Computed values

compound & space group & system & method & remark & result \\
\hline
(0001)-oriented β-Si₃N₄ with 6.0 NH₂ and 6.0 NH surface species per nm² & - & band of the N-H stretch of weakly hydrogen-bonded NH bonded to two Si (one mode per cell) at the reacting site after the step N-H* + SiH3(NiPr2) → N-SiH3* + HNiPr2, supercell cross-section 1.5 nm² & DFT-PBEsol & such values missed their lab check in r2SCAN+rVV10; the product may have lower forms & harm. freq. 3271 cm-1 \\
monoclinic hafnium oxide & P2₁/c & Cᵢ, charge +1, C1 symmetry, atom: the defect's C, with 2 O and 2 Hf as neighbours & DFT-r2SCAN & - & ωE (stiffest axis, all other atoms clamped) 882 cm-1; middle principal Einstein frequency of the atom with the rest of the lattice held fixed 730 cm-1; lowest principal Einstein frequency of the atom with the rest of the lattice held fixed 438 cm-1 \\
low-cristobalite SiO₂(101) with 4.9 single silanol groups per square nanometre & - & reaction O-Si(nPr)(OMe)2* + H2O + H2O → O-Si(nPr)(OH)(OMe)* + MeOH + H2O (co-reactant's ligand exchange; following O-H* + Si(nPr)(OMe)3 → O-Si(nPr)(OMe)2* + MeOH; the grafted Si is bonded to one O of the surface), periodic surface cell, 1.63 nm² & HSE06-D3(BJ)//r2SCAN+rVV10 & not checked against measurements & binding energy of both co-adsorbed molecules before reaction, negative if bound -1.18 eV; energy of the separated products relative to the separated reactants 0.03 eV; overall reaction energy at the best site found, separated reactants to separated products -0.04 eV; reaction energy ΔE, separated reactants → adsorbed products (before desorption) -0.93 eV; energy required to desorb both gaseous products 0.96 eV \\
gaseous Hf(NCO)2 & - & name: bis(isocyanato)hafnium & ωB97M-V//ωB97X-D3(BJ) & - & ground-state spin multiplicity (2S + 1) 1 \\
clean AlN(10-10) & - & band of the N-H stretch of NH bonded to Al and N (one mode per cell) at the reacting site after the step N2H4(g) → N2H3* + H* (at two bonded surface atoms (bare Al and bare N)), supercell cross-section 1.2 nm² & DFT-PBEsol & not checked against measurements; the product may have lower forms; rough, from few k-points & in-plane IR intensity per cell (x + y) 1.7 km/mol \\
RhAl & Pm-3m & Al vacancy & RPBE + dilute-defect thermodynamics & not checked against measurements & effective energy of formation of the defect at low temperature, stoichiometric crystal 0.76 eV \\
OsAl(110) (CsCl structure type) covered by a thin melt-quenched SiO₂ overlayer & - & 38 atoms/nm² layer, averaged over 2 samples, 102 Å² surface cell & DFT-r2SCAN & not checked against measurements; a learned potential made the layer; the bare face reconstructs in this cell & share of surface-reflected electrons that conserve k∥ 0.41; probability of electron reflection into another band 0.46 \\
amorphous InGaZnO₄ with a low mass density of 5.53 g cm⁻³ & - & O atom (neighbours In at 2.05 Å (which has 5 O), In at 2.11 Å (4 O), In at 2.12 Å (6 O); 3.26 Å from the defect) at an O vacancy (charge +1; the missing O was bonded to 3 In and 1 Ga; nearest metals In at 1.8 Å, Ga at 2.0 Å, In at 2.5 Å, In at 2.6 Å and Zn at 3.2 Å) & HSE06 on r2SCAN geometries & not checked against measurements; a learned potential made the glass; this form is never the stable one in HSE06 & one-third of the trace of the ¹⁷O hyperfine tensor -38.3 MHz; ¹⁷O hyperfine principal value (smallest in magnitude) -26.5 MHz; principal value of A(¹⁷O) with the second-largest magnitude -26.9 MHz; largest-magnitude principal component of the oxygen-17 hyperfine interaction -61.4 MHz \\
In-Ga-Zn oxide (amorphous, 2:3:1 metal atomic ratio) & - & O atom (bonded to 1 In and 2 Ga at 1.83 to 2.09 Å), quenched sample no. 1, free of defects & r2SCAN with semicore states & such values missed their lab check; a learned potential made the glass & ¹⁷O C_Q 4.52 MHz \\
the gas-phase reaction CoF2 → CoF + F & - & - & ωB97M-V//PBE0-D3(BJ) & spin-contaminated & ΔHr(T = 298 K) 519.8 kJ/mol \\
polar orthorhombic (Pca21) Hf0.5Zr0.5O2 with Ce on 6.25% of the cation sites & - & (001) film at -3% biaxial strain, one quasi-random Hf15Zr15Ce2O64 cell, uniform polarization reversal through the tetragonal structure & r2SCAN+rVV10 & not checked against measurements & polarization switching barrier 53.6 meV per formula unit; relative energy of the reversed state (initial state = 0, dopants not redistributed) 2.7 meV per formula unit; ferroelectric polarization Ps along c, half of the total reversal 2P_s 60.5 μC/cm2 \\
gaseous Mn(EtCp)2 & - & name: bis(ethylcyclopentadienyl)manganese & binary-encounter-Bethe (BEB) theory on Hartree-Fock orbitals with an ωB97M-V threshold & not checked against measurements; its ionization threshold is unsure; Hartree-Fock's electronic state may differ from DFT's; a ground state's spin is unsure & peak electron-impact total ionization cross section (TICS) 35.6 Å²; electron energy at which the ionization cross section peaks 76 eV \\
SiI₃_ads → SiI₂_ads + I_ads on silicon-terminated tetragonal MoSi₂(112) & - & - & harmonic transition-state theory on r2SCAN+rVV10//rev-vdW-DF2 & the same calculation in rev-vdW-DF2 missed its lab check on barriers; a pose with a barely broken bond is lower & log10 kb (s⁻¹ per site, unit coverages) at 300 °C 4.7 \\
Si(100)-(2×1), with one Cl on each dimer atom & - & surface Cl atom (bonded to Si; level with the adsorbate-free surface's top heavy atom; one of 2 alike) beside reacted GaEt3 (split into C4H10ClGa (with Cl from the slab, with no bond to the surface) and C2H5 (on Si)), coverage 0.85 per nm² & HSE06 ΔSCF on r2SCAN+rVV10 geometries & its lab check passed, but had no case like this; other products may be lower & Cl 2p3/2 binding energy (referenced to the vacuum level of the adsorbate-free surface, calibrated to one measured line) 204.55 eV \\
gas-phase dissociative electron attachment e⁻ + Se(SiMe3)F → SeF⁻ + SiMe3 & - & - & r2SCAN-D4//ωB97X-D3(BJ) & not checked against measurements & 0 K thermochemical limit for the reaction 1.08 eV \\
gas-phase NH₃ activation by MoI₄ through oxidative addition to yield MoH(NH₂)I₄ & - & - & transition-state theory with Eckart tunneling on PW6B95-D3(BJ)//ωB97X-D3(BJ) & the same calculation in ωB97M-V missed its lab check on rates; needs a change of spin, so may be far slower; may be far slower at low pressure & singlet-channel log₁₀[k∞(100 °C)/(cm³ molecule⁻¹ s⁻¹)] -35.2; singlet-channel log₁₀[k∞(200 °C)/(cm³ molecule⁻¹ s⁻¹)] -30.6; singlet-channel log₁₀[k∞(300 °C)/(cm³ molecule⁻¹ s⁻¹)] -27.6; singlet-channel log₁₀[k∞(400 °C)/(cm³ molecule⁻¹ s⁻¹)] -25.4 \\
amorphous In-Ga-Zn oxide (In:Ga:Zn = 1:1:4) & - & O atom (bonded to 1 In, 1 Ga and 2 Zn at 1.94 to 2.11 Å), defect-free, quenched sample 1 & DFT-r2SCAN & such values missed their lab check; a learned potential made the glass & ¹⁷O C_Q 2.56 MHz; quadrupole asymmetry parameter η 0.57 \\
pristine CoSi₂(111) terminated by a complete Si–Co–Si triple layer & - & N atom (bonded to H and 2 C, and to Si of the surface) of intact adsorbed HNEt2, surface coverage 0.91 nm⁻² & RPBE ΔSCF on r2SCAN+rVV10 geometries & not checked against measurements & core-level N 1s binding-energy shift (relative to N bonded to H and 2 C in gaseous HNEt2, after adding the adsorbate-free surface's work function) 1.16 eV \\
HfO₂ (polar orthorhombic, No. 29) doped with Al on 6.25% of cation sites and F on 3.12% of anion sites & - & zero pressure, one Hf₃₀Al₂O₆₂F₂ SQS & r2SCAN+rVV10 & - & average Born effective charge of Al 3.38 e; average Born effective charge of Hf 5.15 e; average Born effective charge of O -2.55 e; average Born effective charge of F -1.52 e \\
amorphous InZnO_x (In/Zn = 2/1) & - & In atom (bonded to 4 O; 3.08 Å from the defect) at an O vacancy holding two H (charge 0; as two H on metals; the missing O was bonded to 4 In; nearest metals In at 2.1 Å, In at 2.2 Å, In at 2.7 Å, In at 3.0 Å and In at 3.5 Å) & HSE06 on r2SCAN geometries & such values missed their lab check, which had only other elements; a learned potential made the glass; the structure isn't a minimum in HSE06 & ¹¹⁵In quadrupolar coupling constant C_Q -245 MHz \\
gas-phase reaction Zn(SMe)2 → Zn(SMe) + SMe & - & - & a collision-limit estimate on ωB97M-V//PBE0-D3(BJ) & not checked against measurements & common logarithm of an upper bound on the high-pressure-limit rate constant in s⁻¹ at 200 °C -16.5; common logarithm of an upper bound on the high-pressure-limit rate constant in s⁻¹ at 300 °C -10.3; common logarithm of an upper bound on the high-pressure-limit rate constant in s⁻¹ at 400 °C -6.0 \\
electron-attachment-induced CO loss from gas-phase Co(CO)(NO) giving Co(NO)⁻ & - & - & CCSD(T)//ωB97X-D3(BJ) & not checked against measurements; some of this molecule's thresholds have a large triples correction & 0 K thermochemical limit for the reaction 0.72 eV \\
gaseous OsI3 & - & name: osmium triiodide & ωB97M-V without VV10//ωB97X-D3(BJ) & - & net dipole moment 0.26 D \\
aqueous oxidation of the Si-Si bond of SiH-Si across the dimer of a nine-atom cage cut from Si(100) and capped with H (a cluster model of silicon) by HO2⁻ & - & 3 extra explicit H2O, [etchant] = 1 M, multistep oxidation pathway & PBE0-D3(BJ)/SMD//B3LYP-D4 & this method missed its lab check & G(reactant complex) − G(separated reactants) at 25 °C 22.9 kJ/mol; G(TS1) − G(separated reactants) for Si–O formation at 25 °C 35.4 kJ/mol; Gibbs energy of the uncleaved intermediate referenced to infinitely separated reactants at 25 °C 21.3 kJ/mol; G(TS2) − G(separated reactants) at 25 °C (TS2: Si–O formation, Si–Si and O–O cleavage) 37.9 kJ/mol; ΔGPC relative to isolated reactants (T = 25 °C) -460.9 kJ/mol \\